Computed values

- BaCaZnSe3 (Cmcm): HSE06 calculated largest gap near EF 2.771 eV, calculated energy separation between the highest filled and lowest empty states 2.771 eV
- ordered Rb1.5K0.5AuSb (Pm), cesium on the rubidium site (site 1 of 3), 1 of 12 replaced: B3LYP calculated largest gap near EF 2.016 eV, calculated energy separation between the highest filled and lowest empty states 2.016 eV
- ferroelectric LiNbO3 (R3c): r2SCAN+rVV10 calculated largest gap near EF 3.999 eV, calculated energy separation between the highest filled and lowest empty states 3.999 eV; vs measured: optical gap 3.7 eV (single crystal)
- ScAl2N3 (I-4m2), silicon on the aluminum site, 1 of 10 replaced: TASK calculated largest gap near EF 3.238 eV, calculated energy separation between the highest filled and lowest empty states 0.000 eV